DFT results

LuCoPO [P4/nmm], +1.5% equibiaxial strain in (001) by PBEsol+DMFT → largest lasting moment of a d shell in the paramagnet 0.277 μB, largest instantaneous moment of a d shell 1.402 μB, mass enhancement of the quasiparticles 1.510
GaAlNP [Cc] by vdW-DF → volume 16.1 Å³ per atom
half-Heusler TiIrAs [F-43m] by PET-OMAD-S (machine-learned potential) → volume 16.9 Å³ per atom
TaRhNiCu [I-4m2] by DFT (PBEsol) → volume 13.1 Å³ per atom